Simulation summary

cubic TiPd2Zn [#225] by r2SCAN => bulk modulus 169 GPa
Sn4OS3 [Pmn21] by r2SCAN+rVV10 => calculated least direct gap slope with log volume 1.57 eV, hydrostatic bulk modulus 22.0 GPa
hexagonal Mg6NiIn2 [#189] by r2SCAN => interband ε2 (3 eV) 9.0, interband ε2 (5 eV) 1.9
orthorhombic SrCaGe2 [#26] by r2SCAN => volume 26.7 Å³ per atom
monoclinic RbHfSe2F [#11] by r2SCAN+rVV10 => mean Bader basin volume (Rb) 26.9 Å³, mean Bader basin volume (Hf) 12.6 Å³, mean Bader basin volume (Se) 37.1 Å³, mean Bader basin volume (F) 16.5 Å³
tetragonal ScMg2Rh [#99] by r2SCAN => formation energy -0.47 eV per atom
tetragonal Mg5GaSn4 [#123] by r2SCAN => unscreened plasma energy of free electrons 9.35 eV, least unscreened plasma energy over polarisations 6.56 eV, lowest plasmon 12.89 eV, plasmonic quality −ε1/ε2 at 633 nm 0.58, sunlight absorbed by an opaque piece 17 %, daylight through a 10 nm film 18 %
tetragonal MgAlSi [#129] by r2SCAN => permittivity at 633 nm (ε1) -0.91, permittivity at 633 nm (ε2) 8.1
orthorhombic CrMnFe2 [#71] by r2SCAN => field gradient Vzz (Cr) 2.36 ×10²¹ V/m², field gradient's asymmetry (Cr) 0.89, quadrupole coupling size (Cr) 8.57 MHz, highest NQR line (Cr) 4.82 MHz, field gradient Vzz (Mn) -4.44 ×10²¹ V/m², field gradient's asymmetry (Mn) 0.71
rhombohedral FrTlCl3 [#148] by r2SCAN+rVV10 => energy above hull 5 meV/atom, density 5.21 g/cm³, formation energy with spin-orbit coupling -1.578 eV/atom
monoclinic BaFe(PO4)F2 [#14] by r2SCAN+U => net magnetic moment 0.00 μB per atom
orthorhombic Cr2MnGa [#44] by r2SCAN => mean Bader basin volume (Cr) 13.0 Å³, mean Bader basin volume (Mn) 13.8 Å³, mean Bader basin volume (Ga) 16.4 Å³
monoclinic NiRh5Ga6 [#12] by r2SCAN => mean Bader charge (Ni) -0.22 e, mean Bader charge (Rh) -0.69 e, mean Bader charge (Ga) 0.61 e
MoSi2-type FeAl2 by r2SCAN => mean Bader basin volume (Fe) 21.4 Å³, mean Bader basin volume (Al) 8.2 Å³
rhombohedral Ti4V9 [#166] by r2SCAN => states at the Fermi level 1.55 per eV per atom
tetragonal LaYF6 [#84] by r2SCAN shifted to the HSE06 gap => refractive index at long wavelengths 1.52, electronic permittivity 2.31, refractive index at 589 nm 1.53, birefringence at long wavelengths 0.000, birefringence at 589 nm 0.000, Abbe number 100
YCoIn2 [Cmcm] by r2SCAN => shear modulus 36.0 GPa, Young's modulus 93.3 GPa, Poisson ratio 0.30, density 7.41 g/cm³, hydrostatic bulk modulus 75.3 GPa, universal anisotropy index 3.1
NaTlHfCl6 [P-31c] by r2SCAN+rVV10 => formation energy -1.98 eV per atom
LiNbO2 [P63/mmc] by r2SCAN shifted to the HSE06 gap => refractive index at 589 nm (across c) 3.52, refractive index at 589 nm (along c) 2.16
monoclinic NaH2AsO4·H2O [#11] by r2SCAN+rVV10 shifted to the HSE06 gap => refractive index at long wavelengths 1.57, electronic permittivity 2.45, refractive index at 589 nm 1.58, birefringence at long wavelengths 0.038, birefringence at 589 nm 0.040, Abbe number 62 [experiment: NaH2AsO4(H2O)1 (orthorhombic): refractive index = 1.5535 (at 589 nm)]
monoclinic Sr2Pb3O8 [#12] by r2SCAN shifted to the HSE06 gap => calculated onset above band gap 0.38 eV, onset of direct absorption at 10 per μm 3.50 eV, direct absorption at 589 nm 0.00 per μm, efficiency of an ideal solar cell 0.5 μm thick by direct absorption 5.7 %
cubic Hf6Al6N [#227] by r2SCAN => states at Fermi level with spin-orbit coupling 0.48 per eV per atom, cohesive energy with spin-orbit coupling 5.51 eV/atom
Heusler Pd2TiAl [#225] by r2SCAN => plasma frequency 4.19 eV, rms Fermi velocity 3.51 ×10⁵ m/s, resistivity times mean free path 10.4 ×10⁻¹⁶ Ω m²
orthorhombic Pt3Au5 [#65] by r2SCAN => mean interband ε2 from 800 to 2500 nm 29
monoclinic AuGe2Se2 [#12] by r2SCAN+rVV10 => mean interband ε2 from 800 to 2500 nm 9.3
rhombohedral SrMgAu4Sn2 [#166] by r2SCAN => absorption of a small sphere in water (400 to 700 nm) 16 μm²/μm³, absorption of a small sphere in water (700 to 1350 nm) 3.3 μm²/μm³
orthorhombic Pr2NCl3 [#72] by HSE06 (remark: 4f levels left out) => calculated band gap 4.42 eV
triclinic Er2Co(SO4)2(TeO3)2 [#2] by r2SCAN+U => mean Bader basin volume (Er) 12.4 Å³, mean Bader basin volume (Co) 8.8 Å³, mean Bader basin volume (Te) 19.0 Å³, mean Bader basin volume (S) 3.5 Å³, mean Bader basin volume (O) 14.4 Å³
hexagonal CaInGa [#187] by r2SCAN => elastic constant (C11) 108 GPa, elastic constant (C12) 38.8 GPa, elastic constant (C13) 20.5 GPa, elastic constant (C33) 81.1 GPa, elastic constant (C44) 49.6 GPa
monoclinic C14H16N2OS [#4] by HSE06 => calculated least direct gap 3.71 eV, calculated band gap with spin-orbit coupling 3.70 eV
TlCaPO4 [P21/m] by r2SCAN+rVV10 => nearest neighbours (P–O) 1.54 Å, nearest neighbours (Ca–O) 2.34 Å, nearest neighbours (Tl–O) 2.79 Å
BaAlH4I [C2/m] by r2SCAN => hole mass (at 5° from [101]) 0.61 m_e, hole mass (along b) 5.2 m_e, hole mass (at 31° from [10−1]) 7.1 m_e